Calculated properties

## NbPt₂ (I4/mmm)
DFT (r2SCAN) results
(ρλ)_ab: 14.66 10⁻¹⁶ Ω m²
ρλ figure of merit for c-axis transport: 11.61 10⁻¹⁶ Ω m²